HSE06 on r²SCAN geometries run on amorphous oxide of Ga and Zn in the atomic ratio 1:2, O atom (bonded to 1 Ga and 3 Zn; 3.28 Å from the defect) at an O vacancy (charge +2; the missing O was bonded to 1 Ga and 3 Zn; nearest metals Ga at 2.1 Å, Zn at 2.4 Å, Zn at 2.4 Å, Zn at 2.6 Å and Zn at 3.3 Å) (remark: such values missed their lab check; a learned potential made the glass; includes a lasting rearrangement of the glass) finished: ¹⁷O quadrupole coupling C_Q (eQV_zz/h) = -2.42 MHz
LAK on r²SCAN geometries run on amorphous oxide of In and Ga in the atomic ratio 1:5, O atom (of a hydroxyl; neighbours Ga at 1.95 Å (which has 5 O), Ga at 2.18 Å (5 O); H at 0.965 Å; 0.97 Å from the defect) at interstitial H (charge -1; as a hydroxyl; nearest metals Ga at 2.6 Å, Ga at 2.7 Å, Ga at 2.8 Å, Ga at 2.9 Å and Ga at 3.0 Å) (remark: such values missed their lab check; a learned potential made the glass; metals trap two of the electrons, and in HSE06 such forms are almost never as stable as charge +1; includes a lasting rearrangement of the glass) finished: ¹⁷O quadrupole coupling C_Q (eQV_zz/h) = -7.23 MHz, asymmetry η_Q of the quadrupole coupling tensor = 0.30
HSE06 on r²SCAN geometries run on amorphous oxide with a metal composition of In:Ga:Zn = 1:1:2, O atom (bonded to 2 In and 2 Zn; 3.38 Å from the defect) at interstitial H (charge +1; as a hydroxyl; nearest metals Ga at 2.5 Å, In at 2.7 Å, Zn at 2.7 Å, Zn at 2.7 Å and Zn at 2.9 Å) (remark: such values missed their lab check; a learned potential made the glass) finished: ¹⁷O quadrupole coupling C_Q (eQV_zz/h) = 2.57 MHz
DFT-r2SCAN run on amorphous oxide of Ga and Zn in the atomic ratio 2:1, O atom (bonded to 3 Ga; 3.61 Å from the defect) at interstitial H (charge -1; as H on metal; nearest metals Ga at 1.5 Å, Ga at 3.3 Å, Zn at 3.3 Å, Ga at 3.3 Å and Ga at 3.4 Å) (remark: such values missed their lab check; a learned potential made the glass; usually not the lowest form at this charge; includes a lasting rearrangement of the glass) finished: ¹⁷O quadrupole coupling C_Q (eQV_zz/h) = 6.06 MHz, asymmetry η_Q of the quadrupole coupling tensor = 0.20
LAK on r²SCAN geometries run on amorphous oxide with a metal composition of In:Ga:Zn = 3:2:1, O atom (bonded to 1 Ga and 2 Zn; 3.31 Å from the defect) at an O vacancy holding one H (charge +1; as H on metal; the missing O was bonded to 2 In, 1 Ga and 1 Zn; nearest metals In at 2.0 Å, In at 2.1 Å, Ga at 2.7 Å, Zn at 2.9 Å and Zn at 3.0 Å) (remark: such values missed their lab check; a learned potential made the glass) finished: ¹⁷O quadrupole coupling C_Q (eQV_zz/h) = 4.71 MHz
HSE06 on r²SCAN geometries run on amorphous Ga-Zn oxide (Ga:Zn = 1:5), O atom (bonded to 1 Ga and 3 Zn; to 1 Ga and 2 Zn without the defect; 3.01 Å from the defect) at an O vacancy holding one H (charge -1; as H on metal; the missing O was bonded to 1 Ga and 2 Zn; nearest metals Ga at 1.5 Å, Zn at 1.5 Å, Zn at 1.9 Å, Zn at 3.1 Å and Zn at 3.2 Å) (remark: such values missed their lab check; a learned potential made the glass; it may ionize in a larger cell; metals trap two of the electrons, and in HSE06 such forms are almost never as stable as charge +1) finished: ¹⁷O quadrupole coupling C_Q (eQV_zz/h) = 2.69 MHz
LAK on r²SCAN geometries run on amorphous-phase InGaZnO4, O atom (bonded to 4 Zn; 2.86 Å from the defect) at an O vacancy with one H 4.0 Å away (charge -1; as H on metal; the missing O was bonded to 1 In, 1 Ga and 1 Zn; the metals nearest to the vacant site are Ga at 1.4 Å, In at 1.7 Å, Zn at 2.2 Å, Zn at 3.3 Å and In at 3.5 Å) (remark: such values missed their lab check; a learned potential made the glass; metals trap two of the electrons, and in HSE06 such forms are almost never as stable as charge +1) finished: ¹⁷O quadrupole coupling C_Q (eQV_zz/h) = 2.34 MHz
HSE06 on r²SCAN geometries run on amorphous oxide with a metal composition of In:Ga:Zn = 2:3:1, O atom (bonded to 2 In and 1 Ga; 3.50 Å from the defect) at an O vacancy (charge 0; the missing O was bonded to 1 In, 1 Ga and 1 Zn; nearest metals In at 1.8 Å, Ga at 2.0 Å, Zn at 2.2 Å, In at 3.3 Å and In at 3.5 Å) (remark: such values missed their lab check; a learned potential made the glass; includes a lasting rearrangement of the glass) finished: ¹⁷O quadrupole coupling C_Q (eQV_zz/h) = 3.90 MHz
HSE06 on r²SCAN geometries run on amorphous Ga-Zn oxide (Ga:Zn = 1:1), O atom (neighbours Ga at 1.87 Å (which has 4 O), Ga at 1.93 Å (3 O), Zn at 2.10 Å (4 O); 2.94 Å from the defect) at an O vacancy (charge 0; the missing O was bonded to 2 Ga and 1 Zn; nearest metals Ga at 1.2 Å, Ga at 1.6 Å, Zn at 2.1 Å, Zn at 2.8 Å and Ga at 3.2 Å) (remark: such values missed their lab check; a learned potential made the glass) finished: ¹⁷O quadrupole coupling C_Q (eQV_zz/h) = 4.11 MHz, asymmetry η_Q of the quadrupole coupling tensor = 0.70
DFT-r2SCAN run on amorphous oxide of In and Zn in the atomic ratio 2:1, O atom (bonded to 2 In and 2 Zn at 1.96 to 2.35 Å), quenched sample no. 5, free of defects (remark: such values missed their lab check; a learned potential made the glass) finished: ¹⁷O quadrupole coupling C_Q (eQV_zz/h) = -2.65 MHz, asymmetry η_Q of the quadrupole coupling tensor = 0.16
DFT-r2SCAN run on amorphous In-Zn oxide (In:Zn = 5:1), O atom (neighbours Zn at 1.86 Å (which has 4 O), Zn at 2.01 Å (5 O), In at 2.12 Å (5 O), In at 2.27 Å (5 O); 2.72 Å from the defect) at an O vacancy (charge 0; the missing O was bonded to 2 In and 2 Zn; nearest metals In at 1.6 Å, Zn at 1.9 Å, In at 2.2 Å, Zn at 2.7 Å and In at 3.8 Å) (remark: such values missed their lab check; a learned potential made the glass; it may ionize in a larger cell) finished: ¹⁷O quadrupole coupling C_Q (eQV_zz/h) = 1.15 MHz, asymmetry η_Q of the quadrupole coupling tensor = 0.38
LAK on r²SCAN geometries run on amorphous In-Ga-Zn oxide (In:Ga:Zn = 1:4:1), O atom (bonded to 2 Ga and 1 Zn; 2.93 Å from the defect) at an O vacancy holding two H (charge +2; as one H on metal and a hydroxyl; the missing O was bonded to 3 Ga; nearest metals Ga at 1.5 Å, Zn at 2.9 Å, Ga at 3.0 Å, Ga at 3.0 Å and Ga at 3.0 Å) (remark: such values missed their lab check; a learned potential made the glass; includes a lasting rearrangement of the glass) finished: ¹⁷O quadrupole coupling C_Q (eQV_zz/h) = 4.42 MHz
DFT-r2SCAN run on amorphous oxide with a metal composition of In:Ga:Zn = 2:1:2, O atom (bonded to 3 In at 2.07 to 2.12 Å), quenched sample no. 6, free of defects (remark: such values missed their lab check; a learned potential made the glass) finished: ¹⁷O quadrupole coupling C_Q (eQV_zz/h) = 4.99 MHz, asymmetry η_Q of the quadrupole coupling tensor = 0.13
LAK on r²SCAN geometries run on amorphous oxide of In and Zn in the atomic ratio 1:1, O atom (bonded to 3 In and 1 Zn; 3.00 Å from the defect) at an O vacancy with one H 3.4 Å away (charge -1; as H on metal; the missing O was bonded to 3 In and 1 Zn; the metals nearest to the vacant site are Zn at 1.6 Å, In at 1.9 Å, In at 1.9 Å, In at 2.8 Å and In at 3.4 Å) (remark: such values missed their lab check; a learned potential made the glass; it may ionize in a larger cell; metals trap two of the electrons, and in HSE06 such forms are almost never as stable as charge +1) finished: ¹⁷O quadrupole coupling C_Q (eQV_zz/h) = -1.16 MHz
LAK on r²SCAN geometries run on amorphous In-Ga-Zn oxide (In:Ga:Zn = 1:2:1), O atom (bonded to 2 In and 2 Ga; 2.39 Å from the defect) at an O vacancy with one H 3.5 Å away (charge -1; as H on metal; the missing O was bonded to 1 In and 2 Ga; the metals nearest to the vacant site are In at 1.5 Å, Ga at 1.7 Å, In at 2.6 Å, Ga at 2.9 Å and Ga at 3.2 Å) (remark: such values missed their lab check; a learned potential made the glass; metals trap two of the electrons, and in HSE06 such forms are almost never as stable as charge +1) finished: ¹⁷O quadrupole coupling C_Q (eQV_zz/h) = 2.80 MHz
LAK on r²SCAN geometries run on amorphous oxide with a metal composition of In:Ga:Zn = 3:1:1, O atom (bonded to 3 In and 1 Zn; 3.11 Å from the defect) at an O vacancy (charge +2; the missing O was bonded to 2 In and 1 Ga; nearest metals Ga at 1.8 Å, In at 2.0 Å, In at 2.5 Å, In at 3.4 Å and Zn at 3.5 Å) (remark: such values missed their lab check; a learned potential made the glass; includes a lasting rearrangement of the glass) finished: ¹⁷O quadrupole coupling C_Q (eQV_zz/h) = 1.80 MHz
DFT-r2SCAN run on amorphous oxide of In and Ga in the atomic ratio 2:1, O atom (bonded to 4 In; 3.93 Å from the defect) at interstitial H (charge -1; as a hydroxyl; nearest metals Ga at 2.6 Å, In at 2.7 Å, In at 2.7 Å, In at 2.8 Å and Ga at 3.0 Å) (remark: such values missed their lab check; a learned potential made the glass; it may ionize in a larger cell; metals trap two of the electrons, and in HSE06 such forms are almost never as stable as charge +1) finished: ¹⁷O quadrupole coupling C_Q (eQV_zz/h) = 1.64 MHz, asymmetry η_Q of the quadrupole coupling tensor = 0.64
LAK on r²SCAN geometries run on amorphous oxide of In and Zn in the atomic ratio 1:5, O atom (bonded to 4 Zn; 2.98 Å from the defect) at interstitial H (charge +1; as a hydroxyl; nearest metals Zn at 2.2 Å, Zn at 2.4 Å, Zn at 2.4 Å, Zn at 2.7 Å and In at 2.7 Å) (remark: such values missed their lab check; a learned potential made the glass; includes a lasting rearrangement of the glass; the sign means little, as η is near 1) finished: ¹⁷O quadrupole coupling C_Q (eQV_zz/h) = -1.24 MHz
HSE06 on r²SCAN geometries run on amorphous oxide of In and Ga in the atomic ratio 1:2, O atom (bonded to 3 Ga at 1.86 to 1.97 Å), quenched sample no. 3, free of defects (remark: such values missed their lab check; a learned potential made the glass) finished: ¹⁷O quadrupole coupling C_Q (eQV_zz/h) = 6.31 MHz
DFT-r2SCAN run on amorphous oxide with a metal composition of In:Ga:Zn = 1:3:2, O atom (bonded to 1 Ga and 2 Zn; 2.77 Å from the defect) at an O vacancy holding two H (charge 0; as two H on metals; the missing O was bonded to 2 Ga and 2 Zn; nearest metals Zn at 1.9 Å, Ga at 2.0 Å, Ga at 2.1 Å, Zn at 2.4 Å and Zn at 3.4 Å) (remark: such values missed their lab check; a learned potential made the glass) finished: ¹⁷O quadrupole coupling C_Q (eQV_zz/h) = 4.16 MHz, asymmetry η_Q of the quadrupole coupling tensor = 0.79
DFT-r2SCAN run on amorphous oxide with a metal composition of In:Ga:Zn = 1:3:6, O atom (bonded to 1 Ga and 3 Zn; 3.19 Å from the defect) at an O vacancy (charge +2; the missing O was bonded to 1 Ga and 2 Zn; nearest metals Zn at 1.8 Å, Ga at 2.4 Å, Zn at 2.5 Å, Zn at 2.7 Å and Ga at 2.8 Å) (remark: such values missed their lab check; a learned potential made the glass; includes a lasting rearrangement of the glass) finished: ¹⁷O quadrupole coupling C_Q (eQV_zz/h) = -2.69 MHz, asymmetry η_Q of the quadrupole coupling tensor = 0.30
LAK on r²SCAN geometries run on amorphous In-Ga oxide (In:Ga = 1:1), O atom (bonded to 1 In and 2 Ga; 3.46 Å from the defect) at interstitial H (charge -1; as a hydroxyl; nearest metals Ga at 2.3 Å, In at 2.6 Å, In at 2.7 Å, Ga at 2.7 Å and Ga at 2.7 Å) (remark: such values missed their lab check; a learned potential made the glass; metals trap two of the electrons, and in HSE06 such forms are almost never as stable as charge +1; includes a lasting rearrangement of the glass) finished: ¹⁷O quadrupole coupling C_Q (eQV_zz/h) = 4.81 MHz
DFT-r2SCAN run on amorphous Ga-Zn oxide (Ga:Zn = 5:1), O atom (bonded to 2 Ga and 1 Zn; 3.76 Å from the defect) at an O vacancy (charge 0; the missing O was bonded to 3 Ga; nearest metals Ga at 1.5 Å, Ga at 1.6 Å, Ga at 2.8 Å, Ga at 3.1 Å and Ga at 3.7 Å) (remark: such values missed their lab check; a learned potential made the glass) finished: ¹⁷O quadrupole coupling C_Q (eQV_zz/h) = 4.66 MHz, asymmetry η_Q of the quadrupole coupling tensor = 0.36
HSE06 on r²SCAN geometries run on amorphous oxide with a metal composition of In:Ga:Zn = 2:1:3, O atom (bonded to 1 In, 1 Ga and 1 Zn; 3.35 Å from the defect) at an O vacancy holding one H (charge +1; as H on metal; the missing O was bonded to 1 In and 2 Zn; nearest metals Zn at 1.8 Å, In at 2.0 Å, Zn at 2.6 Å, Zn at 3.4 Å and Zn at 3.4 Å) (remark: such values missed their lab check; a learned potential made the glass) finished: ¹⁷O quadrupole coupling C_Q (eQV_zz/h) = 4.44 MHz
HSE06 on r²SCAN geometries run on amorphous oxide of In and Zn in the atomic ratio 1:2, O atom (bonded to 2 In and 2 Zn at 2.01 to 2.24 Å), quenched sample no. 3, free of defects (remark: such values missed their lab check; a learned potential made the glass) finished: ¹⁷O quadrupole coupling C_Q (eQV_zz/h) = -1.45 MHz
HSE06 on r²SCAN geometries run on amorphous oxide with a metal composition of In:Ga:Zn = 10:1:1, O atom (bonded to 3 In and 1 Zn at 2.17 to 2.44 Å), quenched sample no. 6, free of defects (remark: such values missed their lab check; a learned potential made the glass; the sign means little, as η is near 1) finished: ¹⁷O quadrupole coupling C_Q (eQV_zz/h) = -1.56 MHz
HSE06 on r²SCAN geometries run on amorphous In-Ga-Zn oxide (In:Ga:Zn = 5:1:6), O atom (bonded to 1 In, 1 Ga and 2 Zn; 2.51 Å from the defect) at an O vacancy (charge +2; the missing O was bonded to 1 In, 1 Ga and 2 Zn; nearest metals Zn at 1.9 Å, Zn at 2.2 Å, Ga at 2.4 Å, In at 2.6 Å and Zn at 3.1 Å) (remark: such values missed their lab check; a learned potential made the glass; the sign means little, as η is near 1) finished: ¹⁷O quadrupole coupling C_Q (eQV_zz/h) = -3.70 MHz
LAK on r²SCAN geometries run on amorphous oxide of In and Zn in the atomic ratio 1:3, O atom (bonded to 1 In and 3 Zn; 3.67 Å from the defect) at interstitial H (charge +1; as a hydroxyl; nearest metals Zn at 2.4 Å, Zn at 2.4 Å, Zn at 2.5 Å, Zn at 2.5 Å and In at 3.0 Å) (remark: such values missed their lab check; a learned potential made the glass; includes a lasting rearrangement of the glass) finished: ¹⁷O quadrupole coupling C_Q (eQV_zz/h) = -1.32 MHz
DFT-r2SCAN run on amorphous-phase Ga2O3, O atom (bonded to 3 Ga; 3.40 Å from the defect) at interstitial H (charge -1; as a hydroxyl; nearest metals Ga at 2.4 Å, Ga at 2.5 Å, Ga at 2.7 Å, Ga at 3.3 Å and Ga at 3.3 Å) (remark: such values missed their lab check; a learned potential made the glass; metals trap two of the electrons; includes a lasting rearrangement of the glass) finished: ¹⁷O quadrupole coupling C_Q (eQV_zz/h) = 6.09 MHz, asymmetry η_Q of the quadrupole coupling tensor = 0.37
DFT-r2SCAN run on amorphous oxide with a metal composition of In:Ga:Zn = 4:1:1, O atom (bonded to 4 In at 2.10 to 2.22 Å), quenched sample no. 5, free of defects (remark: such values missed their lab check; a learned potential made the glass) finished: ¹⁷O quadrupole coupling C_Q (eQV_zz/h) = -1.84 MHz, asymmetry η_Q of the quadrupole coupling tensor = 0.32
DFT-r2SCAN run on amorphous oxide with a metal composition of In:Ga:Zn = 2:1:1, O atom (bonded to 1 Ga and 3 Zn at 1.90 to 2.32 Å), quenched sample no. 8, free of defects (remark: such values missed their lab check; a learned potential made the glass) finished: ¹⁷O quadrupole coupling C_Q (eQV_zz/h) = 2.11 MHz, asymmetry η_Q of the quadrupole coupling tensor = 0.83